DFT results

gas-phase dissociation Mo(CO)4(py) → Mo(CO)3(py) + CO, py: pyridine | B2GP-PLYP-D3(BJ)//ωB97X-D3(BJ) (remark: not checked against measurements) | bond cleavage energy at 0 K 1.61 eV
(Li, P) co-doped layered hexagonal GaN with 12.5% Li and 12.5% P on the cation sites, layers held flat, zero external stress, random alloy modelled by one Ga₃₆Li₆P₆N₄₈ SQS | DFT (PBEsol) (remark: not checked against measurements) | energy relative to the wurtzite-type (B4) structure 333.8 meV per formula unit
Si(110), with one H on each top Si atom, etch step (*Si)(*SiH)2SiH + H2O(g) + H2O(g) → (*SiH)2SiH(OH) + *SiH + H2O(g) (H2O breaking the Si-Si back bond, with a second H2O as the proton's relay), 1.25 nm² cell | HSE06-D3(BJ)//r2SCAN+rVV10 (remark: r2SCAN+rVV10 missed its lab check on barriers; a higher saddle may lie on the way; a lower path may exist; the saddle covers only a later part of the step; the saddle covers only part of the step) | reverse activation barrier with respect to the adsorbed final state 1.65 eV
pristine Pt(111), ordered monolayer of the carboxylic acid C13H10O2 (R-COOH → RCOO* + ½ H2, R = biphenyl-4-yl), molecular coverage 3.75 nm⁻², 1 per periodic cell | optB88-vdW on rev-vdW-DF2 geometries (remark: not checked against measurements; noisy by about 0.05 eV) | substrate work function before coating 6.00 eV
alpha-quartz germanium oxide [P3₁21], Hf_Ge–N_O complex, charge +1, spin 1, about C1 symmetry, nucleus: O with 1 Ge at 1.73 Å and 1 Hf at 1.92 Å, 2.82 Å from the atom with the most spin | HSE06 hybrid DFT | isotropic part of the ¹⁷O hyperfine tensor -4.65 MHz | electron–nuclear dipolar coupling constant T for ¹⁷O (A∥ = A_iso + 2T) -2.09 MHz | e²qQ/h for ¹⁷O -4.88 MHz | EFG asymmetry parameter η 0.14 | Voronoi spin population of the atom 0.023 electrons | s-orbital spin population in the atom's PAW sphere 0.001 electrons
hydrogen interstitial close to the amorphous ZrO₂/amorphous Al₂O₃ interface, within amorphous Al₂O₃, 1.4 Å off interface 2, attached to 1 O in charge state q = +1, to 1 Zr in charge state q = -1 | TASK (remark: one site in one model; shallow levels aren't counted; includes a wider rearrangement of the stack; its depth differs with its charge) | stable charge state q at EF = EV (amorphous ZrO₂) 1 e | q at EF = E_CBM of amorphous ZrO₂ -1 e
hydroxylated α-cristobalite SiO₂(101) (single silanols, 4.9 OH/nm²), band of the Si-O stretch of O bonded to Mg and Si (the higher in wavenumber of 2 such; one mode per cell) at the reacting site before the step Mg-O-H* + Hf(NMe2)4 → Mg-O-Hf(NMe2)3* + HNMe2 (earlier: MgCp2 binds at O-H and loses Cp as CpH, then H2O replaces the grafted group's Cp with OH, releasing CpH), 1.6 nm² per periodic cell | rev-vdW-DF2 (remark: such values missed their lab check in r2SCAN+rVV10; other bonds also changed, which the equation doesn't show) | harmonic vibrational frequency 1071 cm-1
(001)-cut slab of alpha-PbO₂-type TiO₂ (Pbcn) with 6 cationic layers and vacuum on both sides, indexed using lattice parameters 4.5, 5.5 and 4.9 Å, 2×1 simulation cell, 3 H₂O per 50 Å² added to each of the two surfaces | one-shot HSE06 on r2SCAN+rVV10 orbitals and geometries (remark: not checked against measurements; sensitive to the arrangement of H; one-shot gaps come out too wide in this compound; the k-mesh can miss a band edge) | bulk-referenced electron affinity (average of the two surfaces) 2.66 eV
loss of one H atom from adsorbed SiH₄ to the Mo(321) surface, leaving SiH₃* and H*, at a fluorine precoverage of 10.8 atoms per nm², slab cell with a surface area of 1.11 nm² | optB88-vdW//rev-vdW-DF2 (remark: the same calculation in rev-vdW-DF2 missed its lab check on clean surfaces' barriers; the saddle has no imaginary mode on a rigid slab; the layer rearranges into a higher form than its reference, and a lower one may exist) | transition-state energy referenced to the vapor-phase reactant -0.40 eV
first transition state in the aqueous cleavage of the Si-B bond of SiF3-BH3⁻ (a cluster model of boron-doped silicon) by OH⁻, 3 further explicit waters, etchant at 1 mol/L, associative path; at this point: Si-O forms | B3LYP-D4/C-PCM (remark: continuum solvation is poor at so high a charge) | d(Si–B) for the bond to the leaving group 1.975 angstrom | imaginary frequency magnitude 100 cm-1 | forming Si–O bond distance 2.714 angstrom | attack angle relative to the bond to the leaving group 86 degrees
adsorbate-free AlN(101̄0), etch step COF2(g) → COF (on 1 Al and 1 N) + F (on 1 Al), with the surface's Al-N formed, and Al-N parted (COF2 breaking its C-F bond), A_cell = 0.93 nm² | rev-vdW-DF2//r2SCAN+rVV10 (remark: not checked against measurements; crowded by its periodic images) | reaction energy from separated reactants to product -4.84 eV
aqueous Si-Ge scission with HF₂⁻ as the etching species (SiH₂(GeH₃)-GeH₃ cluster for SiGe), 2 added explicit waters, c(etchant) = 1 mol/L, associative path instead of the lowest path located | LC-ωPBE-D3(BJ)/SMD//B3LYP-D4 (remark: this method missed its lab check; ωB97M-V's barriers for Ge and SiGe are far above those from measured etch rates) | overall free-energy barrier ΔG‡ (25 °C, largest climb from the reactants or any earlier minimum) 108.1 kJ mol⁻¹
cassiterite (stannic oxide), Al_Sn–Al_Sn complex, charge -1, spin 1/2, about Cs symmetry, nucleus: O with 2 Al at 2.11 to 2.16 Å and 1 Sn at 2.21 Å, with the most spin | HSE06 hybrid DFT | ¹⁷O A-tensor eigenvalue of smallest magnitude 77.3 MHz | principal component of A(¹⁷O) with the second-largest magnitude 80.7 MHz | ¹⁷O A-tensor eigenvalue of largest magnitude -318 MHz | core contribution to the ¹⁷O Fermi contact term 114 MHz
(111)-oriented polar orthorhombic HfO₂ (space group Pca2_1) between short-circuited (0001)-oriented ruthenium electrodes, 6 cation planes thick, hcp Ru strained to fit the film, abrupt single-domain model, polarization counted from cubic fluorite, with 1/2 H added for each outermost cation at its top interface, at the top electrode | PBEsol on r2SCAN+rVV10 geometries (remark: the same calculation in r2SCAN+rVV10 missed its lab check; includes any change in the interface's bonding) | change in electron Schottky barrier height on polarization reversal (P away from minus toward the electrode) 0.01 eV
decomposition of SiH₃Cl* to SiH₂Cl* + H* over Ni/Si-terminated NiSi(111) in the presence of coadsorbed CO (8.6 nm⁻²), slab cell with a surface area of 1.16 nm² | harmonic transition-state theory on rev-vdW-DF2 (remark: this method missed its lab check on clean surfaces' barriers; the surface itself rearranges; the layer rearranges into a higher form than its reference, and a lower one may exist) | log10 of the backward rate constant in site⁻¹ s⁻¹ at 300 °C and unit coverages 1.6
S(ads) on the Si-terminated (101̄2) face of NbSi₂, 1.0 S/nm², most stable site | rev-vdW-DF2 | lowest of the three vibrational frequencies of S (host atoms fixed) 196 cm-1 | S vib. freq. (fixed host, 2nd highest of 3 modes) 241 cm-1 | S vib. freq. (fixed host, max. of 3 modes) 308 cm-1
H-Ge(100) surface (2×1, 1 H on each dimer atom), etch step (*Ge)2(*GeH)Ge(OH) + H2O(g) + H2O(g) → (*Ge)2Ge(OH)2 + *GeH2 + H2O(g) (H2O breaking the Ge-Ge dimer bond, with a second H2O as the proton's relay), A_cell = 1.28 nm² | r2SCAN+rVV10 (remark: its k-points omit Γ, so the gap may be too wide) | slab valence band maximum (VBM) including surface states, relative to vacuum, before reaction -4.93 eV | position of the slab's lowest empty level prior to reaction, with the vacuum level set to zero -3.54 eV | slab HOMO energy vs. vacuum after reaction, with any gas-phase product removed -4.95 eV | position of the slab's lowest empty electronic level after the step and loss of any gaseous product (vacuum level set to zero) -3.50 eV
(0001)-oriented α-Al₂O₃ with a hydroxylated surface (15.3 bridging OH sites/nm²), band of the wag of CH2 bonded to two C (one mode per cell) at the reacting site after the step Ru(chd)(CO)3 → Ru(chd)(CO)2* + CO (chd = 1,3-cyclohexadiene), 1.4 nm² per periodic cell | DFT (PBEsol) (remark: such values missed their lab check in r2SCAN+rVV10; the product may have lower forms) | harmonic vibrational frequency 1285 cm-1
Mo2C [Pbcn], Sn migration by the vacancy mechanism, on Mo's site, paired with a vacancy of Mo, axes a < c < b | r2SCAN meta-GGA (remark: this method missed its lab check) | Q at fixed vacancy concentration 2.41 eV
H₂O* dissociation to OH* and H* on the Ru(101̄5) surface with 1.8 preadsorbed EtCp ligands per nm², slab cell with a surface area of 1.69 nm² | harmonic transition-state theory on RPBE//rev-vdW-DF2 (remark: any barrier to entering the layer is left out) | log10(sr) at 300 °C, with sr the reactive sticking coefficient without blocking by the layer -6.9
aqueous-phase scission of the titanium–oxygen bond in Ti(OH)₃-OTi(OH)₃ (a molecular model for TiO₂) by the F⁻ ion, microsolvated with 1 extra explicit H₂O, c(etchant) = 1 mol L⁻¹, new group adds to the metal first | PBE0-D3(BJ)/SMD//B3LYP-D4 (remark: this method missed its lab check; the metal has fewer neighbors than in many solids, so may react far more easily than its film; the metal may hold too few waters; with so few waters the barrier may be far off; ωB97M-V's barriers on metals are below measured ones; forms with a further bridge, which can be much lower, were left out) | overall free-energy barrier ΔG‡ (25 °C, largest climb from the reactants or any earlier minimum) 46.5 kJ mol⁻¹ | log10 of the Eyring rate constant per bond (s⁻¹) at 25 °C and 1 M etchant 4.6
MgZnSe₂ [P4̄m2], point defect Pt_Mg, ordered alloy | HSE06 hybrid DFT | spectral width of the emission at T = 300 K (h⁺ capture, initial q = -1) 0.50 eV
aqueous-phase reaction H₃PO₄ + Ga(OH)₂(OGaCl₂(H₂O))(H₂O) -> P(O)(OH)₂(OGaCl₂(H₂O)) + Ga(OH)₃(H₂O), non-ionized species at 1 mol·L⁻¹ in pure water, solvent not modeled explicitly | LC-ωPBE-D3(BJ)/SMD//B3LYP-D4 (remark: checked against only a few measurements) | free energy of reaction ΔGr (T = 25 °C) 10.3 kJ mol⁻¹
gas-phase dissociative ionization e⁻ + PtCp2 → PtCp⁺ + Cp + 2 e⁻ | ωB97M-V//ωB97X-D3(BJ) (remark: not checked against measurements; a ground state's spin is unsure) | 0 K thermochemical threshold energy 10.43 eV